Within ωB97M-V/SMD//B3LYP-D4, the first intermediate (IM1) in the aqueous reaction of the OH⁻ ion with Si(NH$_2$)$_3$-NHSiH$_3$ (silicon nitride cluster model, Si-N cleavage) (3 further explicit waters, etchant at 1 mol/L, associative path; at this point: adduct) is found to have a Si-N Wiberg bond order (bond to the leaving group) of 0.70, an intrinsic atomic orbital partial charge on the central silicon atom of 1.70 e, an IAO charge on the leaving N of -1.18 e and a Wiberg index of the Si–O bond just formed of 0.50.